Calculated properties

We ran DFT (PBEsol) on substitutional Au on the Pb site in PbMgSSe [R3m, no. 160] (1 of 7 replaced) and found that its lattice constant a is 3.966 angstrom, its lattice parameter c is 20.25 angstrom, its average nearest-neighbor distance at the 6-coordinate dopant site is 2.700 angstrom and its change in average atomic volume is 0.372 %.

When a neutral Pt monovacancy in LiMg₂Pt [Fm3̄m, no. 225] (calculated in a cell of 32 atoms) is calculated with DFT (PBE), the N(E) within ~0.4 eV of E_F is 0.356 states/eV per atom.